Formula, Space group, System, Theory, Remark, Result
TiZr4C4N, "Imm2, orthorhombic", -, r2SCAN, -, average distance from Zr to its 6 nearest neighbors 2.319 Å
(100) Ga2Ir2La surface, "P4/nmm, tetragonal", 6.4 Å film, BLYP, doubtful: it includes the strain energy of another functional's geometry, surface energy 1.05 J/m^2
Y6Ga2O, Fm-3m, -, PBEsol, -, ΔE_f -0.92 eV per atom
(100) ordered PbSe0.5Te0.5 surface, "Pmmn, orthorhombic", 8.8 Å film, r2SCAN, -, valence band maximum below the vacuum level 4.77 eV
Zn4MgS4Se, "Imm2, orthorhombic", "gallium-for-magnesium substitution, 1 in 5", PBEsol, "doubtful: the moment doesn't fit the electron count, so bands are partly filled on this k-mesh", total magnetic moment per cell 0.778 μB; maximum site-projected spin moment 0.187 μB
FeCrLaP2, "I-4m2, tetragonal", "tungsten-for-chromium substitution, 1 in 5", HSE03, -, density of states N(E) averaged over approximately E_F ± 0.4 eV 0.374 states/eV per atom; spin polarisation in the vicinity of the Fermi level 5.05 %; total magnetic moment per cell 18.93 μB; maximum site-projected spin moment 2.282 μB
GaNi4Zr, "F-43m, cubic", "neutral gallium on the zirconium site, 24-atom cell, from the pure elements", PBEsol, -, ΔE_f 1.69 eV
SnSr2Ge2, "P4/mbm, tetragonal", "neutral germanium on the tin site, 30-atom cell", HISS, doubtful: the cell's symmetry or starting geometry may have kept it from a lower structure, density of states N(E) averaged over approximately E_F ± 0.4 eV 0.357 states/eV per atom